Calculated properties

formula & symmetry & case & theory & remark & result \\
\hline
beta-quartz SiO2 & - & under biaxial strain of +2% in the (0001) plane & DFT (PBE) & doubtful & energy relative to the unstrained cell 4.877 meV/atom \\
orthorhombic MoW2Si6 & C222 & under biaxial strain of +3% in the (001) plane & PET-OMAD-S (machine-learned potential) & - & energy relative to the unstrained cell 25.15 meV/atom; mean in-plane stress, positive in tension 9.475 GPa \\
trigonal Sn2GeTe3 & P-3m1 & ε_[1-100] = -1.2%, uniaxial & DFT (PBE) & - & energy relative to the unstrained cell 0.852 meV/atom; uniaxial stress, positive in tension -0.642 GPa \\
tetragonal NaInO & P4/mmm & under biaxial strain of +2.4% in the (001) plane & PET-OMAD-S (machine-learned potential) & - & energy relative to the unstrained cell 5.317 meV/atom; mean in-plane stress, positive in tension 1.992 GPa \\
tetragonal Ge3Si & P-4m2 & [100]–[001] shear strain: +1.5% & Tersoff (force field) & - & energy relative to the unstrained cell 1.048 meV/atom; shear stress 1.022 GPa \\
hexagonal Nb3TaC4 & P-6m2 & under biaxial strain of +2.4% in the (0001) plane & DFT (PBE) & doubtful & energy relative to the unstrained cell 23.53 meV/atom \\
α-Ga2O3 & - & ε_[11-20] = +1.2%, uniaxial & DFT (PBEsol) & - & energy relative to the unstrained cell 1.029 meV/atom; uniaxial stress, positive in tension 3.518 GPa \\
In4GaP5 & Imm2 & +3% uniaxial strain along [001], other dimensions held & DFT (PBE) & - & energy relative to the unstrained cell 6.457 meV/atom; uniaxial stress, positive in tension 2.682 GPa \\
NiAs-type MoN & - & [0001]–[11-20] shear strain: +1.5% & MACE-MPA-0 (machine-learned potential) & - & energy relative to the unstrained cell 1.373 meV/atom; shear stress 2.942 GPa \\
SrHfCu10 & P6/mmm & +1.5% biaxial strain in the (10-10) plane & DFT (LDA) & - & energy relative to the unstrained cell 3.544 meV/atom; mean in-plane stress, positive in tension 2.644 GPa \\
tetragonal Sc2AsPO8 & I-4m2 & +1.5% (001) biaxial strain, out-of-plane dimension fixed & PET-OMat-S (machine-learned potential) & - & energy relative to the unstrained cell 4.185 meV/atom; mean in-plane stress, positive in tension 3.733 GPa \\
tetragonal TaP & I41md & ε_[100] = -0.8%, uniaxial & rSCAN & - & energy relative to the unstrained cell 0.826 meV/atom; uniaxial stress, positive in tension -2.222 GPa \\
ZrSi & P63/mmc & +1.6% biaxial strain in the (0001) plane & PET-OMat-S (machine-learned potential) & - & energy relative to the unstrained cell 5.398 meV/atom; mean in-plane stress, positive in tension 2.568 GPa \\
MoS2 & - & sheet, biaxial in-plane strain ε = +1% & LAK & - & energy relative to the unstrained cell 3.038 meV/atom; mean in-plane stress, positive in tension 1.569 N/m \\
rhombohedral In2PSb & R3m & ε_[0001] = +1.5%, uniaxial & CHGNet 0.3.0 (machine-learned potential) & - & energy relative to the unstrained cell 0.541 meV/atom; uniaxial stress, positive in tension 0.332 GPa \\
zinc-blende BP & - & under biaxial strain of -1.5% in the (001) plane & DFT (LDA) & - & energy relative to the unstrained cell 6.608 meV/atom; mean in-plane stress, positive in tension -6.385 GPa \\
Nb2InScS4Se4 & - & sheet, biaxial in-plane strain ε = +2% & DFT (r2SCAN) & - & energy relative to the unstrained cell 5.305 meV/atom; mean in-plane stress, positive in tension 1.147 N/m \\
V2O5 & - & sheet, +3% uniaxial strain along a shortest lattice vector & PET-OMAD-S (machine-learned potential) & - & energy relative to the unstrained cell 5.348 meV/atom; uniaxial stress, positive in tension 2.071 N/m \\
MnFeCo & P3m1 & +0.8% uniaxial strain along [11-20] & MEAM (force field) & - & energy relative to the unstrained cell 0.371 meV/atom; uniaxial stress, positive in tension 1.247 GPa \\
tetragonal Nb2SrLi2O7 & I4/mmm & +3% (001) biaxial strain, out-of-plane dimension fixed & MACE-MPA-0 (machine-learned potential) & - & energy relative to the unstrained cell 23.88 meV/atom; mean in-plane stress, positive in tension 9.441 GPa \\
cubic Mn2NiSe4 & Fd-3m & ε_[001] = -1.5%, uniaxial & SevenNet-0 (machine-learned potential) & - & energy relative to the unstrained cell 0.820 meV/atom; uniaxial stress, positive in tension -0.956 GPa \\
Sr2TiRuO6 & P4/mbm & -2% biaxial strain in the (001) plane & SevenNet-l3i5 (machine-learned potential) & - & energy relative to the unstrained cell 8.374 meV/atom; mean in-plane stress, positive in tension -5.514 GPa \\
hcp Ag & - & under biaxial strain of -3% in the (0001) plane & revPBE+D3(BJ) & doubtful & energy relative to the unstrained cell 23.61 meV/atom \\
AlBN2 & P3m1 & -1.2% biaxial strain in the (0001) plane & LAK & - & energy relative to the unstrained cell 4.614 meV/atom; mean in-plane stress, positive in tension -7.326 GPa \\
monoclinic Rb2GeS3 & C2/m & under biaxial strain of -1% in the (100) plane & MACE-MPA-0+D3(BJ) (machine-learned potential) & - & energy relative to the unstrained cell 0.731 meV/atom; mean in-plane stress, positive in tension -0.393 GPa \\
L10 NiFe & - & under biaxial strain of +1% in the (001) plane & PET-OMat-S (machine-learned potential) & - & energy relative to the unstrained cell 1.410 meV/atom; mean in-plane stress, positive in tension 1.972 GPa \\
trigonal Ge3Si5 & P3m1 & [1-100]–[0001] shear strain: +1.12% & CHGNet 0.3.0 (machine-learned potential) & - & energy relative to the unstrained cell 0.099 meV/atom; shear stress 0.125 GPa \\
monoclinic Cu3PS2Se2 & C2 & [100]–[010] shear strain: +2.25% & DFT (r2SCAN) & - & energy relative to the unstrained cell 1.385 meV/atom; shear stress 1.052 GPa \\
tetragonal Na4Cl3Br & I4/mmm & under biaxial strain of +1.5% in the (100) plane & MACE-MPA-0+D3(BJ) (machine-learned potential) & - & energy relative to the unstrained cell 1.794 meV/atom; mean in-plane stress, positive in tension 0.806 GPa \\
cuprite-type Ag2O & - & ε_[110] = -0.8%, uniaxial & DFT (PBE) & - & energy relative to the unstrained cell 0.005 meV/atom; uniaxial stress, positive in tension -0.025 GPa \\
orthorhombic GeSi3O8 & Immm & under biaxial strain of -0.75% in the (001) plane & rigid-ion Morse (force field) & - & energy relative to the unstrained cell 2.076 meV/atom; mean in-plane stress, positive in tension -5.213 GPa \\
hexagonal Mo3WS8 & P-6m2 & under biaxial strain of +1% in the (0001) plane & PET-OMAD-S+D3(BJ) (machine-learned potential) & - & energy relative to the unstrained cell 3.067 meV/atom; mean in-plane stress, positive in tension 2.957 GPa \\